{"compound": "TiO2-terminated tetragonal SrTiO3(001), initially clean, with 5.0 HCl nm⁻² adsorbed", "system": "1.21 nm² supercell", "method": "r2SCAN+rVV10", "remark": "a rebuilt layer, which a real surface needn't reach", "number of cleaved back bonds in the supercell": 6}
{"compound": "amorphous In-Zn oxide (In:Zn = 1:5)", "system": "Zn atom (bonded to 4 O; 3.47 Å from the defect) at an O vacancy (charge 0; the missing O was bonded to 1 In and 3 Zn; nearest metals Zn at 1.7 Å, Zn at 1.7 Å, Zn at 1.7 Å, In at 2.5 Å and In at 3.4 Å)", "method": "LAK on r2SCAN geometries", "remark": "such values missed their lab check; a learned potential made the glass", "⁶⁷Zn quadrupolar coupling constant C_Q [MHz]": -20.3}
{"compound": "the first transition state in the aqueous cleavage of the Sn-O bond of Sn(OH)3-OGa(OH)2(H2O) (a cluster model of an oxide of In, Ga, Zn or Sn, such as IGZO or ITO) by H3PO4", "system": "3 further explicit waters, etchant at 1 mol/L, a path on which the metal first binds the new group; at this point: Sn-O forms", "method": "ωB97M-V/SMD//B3LYP-D4", "Sn-O WBO (bond to leaving group)": 0.47}
{"compound": "amorphous indium gallium zinc oxide with an atomic ratio of In:Ga:Zn = 3:2:1", "system": "In atom (neighbours O at 2.13, 2.13, 2.14, 2.16, 2.17 and 2.35 Å; nearest metal Ga at 2.98 Å; 2.5 Å from the defect) at interstitial H (charge +1; as a hydroxyl; nearest metals In at 2.5 Å, In at 2.5 Å, In at 2.6 Å, In at 3.1 Å and Ga at 3.3 Å)", "method": "r2SCAN ΔSCF", "remark": "not checked against measurements; a learned potential made the glass; without the cell's charged background, about 0.2 eV higher per unit of positive charge", "In 3d BE shift vs. mean In BE of the defect-free film [eV]": 0.02}
{"compound": "amorphous oxide of Ga and Zn in the atomic ratio 1:2", "system": "Zn atom (neighbours O at 1.88, 1.95, 2.01 and 2.01 Å; nearest metal Zn at 2.89 Å; 2.44 Å from the defect) at interstitial H (charge +1; as a hydroxyl; nearest metals Zn at 2.4 Å, Zn at 2.4 Å, Zn at 2.4 Å, Ga at 2.6 Å and Zn at 2.8 Å)", "method": "DFT (r2SCAN)", "remark": "such values missed their lab check; a learned potential made the glass; includes a lasting rearrangement of the glass", "⁶⁷Zn quadrupolar coupling constant C_Q [MHz]": 21.2, "quadrupolar asymmetry parameter η_Q": 0.75}
{"compound": "O_i near the a-HfO2/a-InGaZn4O7 interface", "system": "0.3 Å deep into amorphous HfO2 (interface 2), Q = +2 bonded to 1 O, Q = -2 bonded to 1 Hf + 1 In + 1 Zn", "method": "DFT (r2SCAN)", "remark": "one site in one model; includes a wider rearrangement of the stack; the defect moves or rebonds away from this site; not converged with the cell's size; the same calculation in HSE06 missed its lab check", "(0/-2) charge transition level above the a-InGaZn4O7 VBM [eV]": 1.08}
{"compound": "Si-terminated NbSi2(10-12) with one Si atom in the surface plane replaced by Sc", "method": "rev-vdW-DF2", "height of Sc relative to the top atomic plane of the clean surface [Å]": 0.47, "off-center displacement of Sc [Å]": 0.61, "Sc–Si nearest-neighbour distance [Å]": 2.68, "Sc–Nb nearest-neighbour distance [Å]": 2.84, "Bader net atomic charge Q(Sc) [e]": 1.02, "largest atomic displacement in the host lattice [Å]": 0.13}
{"compound": "RhSi", "space_group": "Pnma, #62", "system": "Cl in an interstitial position (Cl_i), ground-state site, Cl source: HCl, by-product: H2", "method": "r2SCAN+rVV10 on rescaled r2SCAN geometries", "remark": "not checked against measurements", "solution energy E_sol excluding zero-point energy [eV]": 5.85, "solution energy with zero-point vibrational energy (ZPVE) evaluated at the r2SCAN level [eV]": 5.85}
{"compound": "gas-phase oxidative addition of SiH2Cl2 to Co(CH2CHCH2)(CO)2 to form Co(CH2CHCH2)(SiH2Cl)Cl(CO)2", "method": "ωB97X-D3(BJ)", "remark": "a species has a lower, rearranged form; the path may end in a higher isomer of the product", "ΔZPE of reaction [kJ/mol]": 8.4}
{"compound": "H-covered 3C-SiC(001) 2×1 surface", "system": "reaction NH3(g) + H* → NH2* + H2(g) (exchange with a surface group; the two bonds swap partners) at a surface Si atom, 1.52 nm² supercell", "method": "RPBE//r2SCAN+rVV10", "remark": "not checked against measurements", "ΔE_ads before reaction (negative if bound) [eV]": 0.09, "overall reaction energy, from separated reactants to separated products [eV]": -0.02, "E(adsorbed products) − E(separated reactants), before desorption [eV]": 0.00, "energy needed to release the adsorbed product into the gas phase [eV]": -0.02}
{"compound": "adatom-reconstructed clean Si(111)-2×2", "system": "reaction GeH3Cl(g) → GeH3* + Cl* (dissociative adsorption; GeH3 goes to the Si rest atom and Cl to the Si adatom) at an adatom and the nearest rest atom (bare Si and bare Si), 1.54 nm² supercell", "method": "transition-state theory on RPBE//r2SCAN+rVV10", "remark": "r2SCAN+rVV10 missed its lab check on barriers", "log10(rate/s⁻¹) per free site from the gas at 1 Torr, 400 °C": -3.1, "log10(rate/s⁻¹) per free site from the gas at 1 Torr, 600 °C": -1.8, "log10(rate/s⁻¹) per free site from the gas at 1 Torr, 800 °C": -0.9, "log10(rate/s⁻¹) per free site from the gas at 1 Torr, 1000 °C": -0.3}
{"compound": "freestanding (110)-oriented rutile GeO2 (P42/mnm) film 4 cation layers thick", "system": "2×1, N-substituted faces, 1 × (2 N in place of 3 O) on each side per 36 Å² cell", "method": "r2SCAN+rVV10", "remark": "not checked against measurements", "in-plane surface stress τ in the direction of the 5.75 Å cell vector (positive in tension) [N/m]": -0.24, "in-plane surface stress normal to the 5.75 Å lattice vector (positive = tensile) [N/m]": 3.29, "shear surface stress along the 5.75 Å cell edge (absolute value) [N/m]": 0.65}